Calculations on Hg₅SeTe₄ (No. 119) with DFT (r2SCAN) yield a theoretical band gap of 0.00 eV. Calculations on PbY₂C (No. 194) with hybrid DFT (HSE06) yield a theoretical band gap of 0.00 eV. Experimentally, CoTiO3 (R-3) has a band gap of 2.28 eV. Calculations on cobalt titanium trioxide (No. 62) with evGW0@r2SCAN yield a theoretical band gap of 2.12 eV. With DD-RSH-CAM, we obtain for AsOF (No. 9) a theoretical band gap of 7.72 eV. Calculations on Mn₂GeSe₄ (No. 121) (-2.4% strain along [001], no Poisson relaxation) with hybrid DFT (HSE06) yield a theoretical band gap of 1.96 eV. Calculations on Sn₂FeLiO₆ (No. 146) (uud state) with hybrid DFT (HSE06) yield a theoretical band gap of 3.60 eV. With hybrid DFT (HSE06), we obtain for niobium monoselenide (No. 63) (same cell size and shape as VSe) a theoretical band gap of 0.00 eV. With hybrid DFT (HSE06), we obtain for scheelite-type lanthanum orthoarsenate a theoretical band gap of 6.25 eV. With AK13, we obtain for Mg₂Pb₄Se₅Te (No. 164) (ε_biax = +2.4% in the (11-20) plane, all other strains zero) a theoretical band gap of 1.48 eV. Calculations on AlCd₂AgSe₄ (No. 25) with HSE12 yield a theoretical band gap of 0.90 eV. With DFT-LDA, we obtain for CdSrBa₂Te₄ (No. 74) (Imma atomic arrangement with 46% mixed pairs) a theoretical band gap of 0.69 eV. Calculations on Co₆W (No. 139) with DFT (r2SCAN) yield a theoretical band gap of 0.00 eV.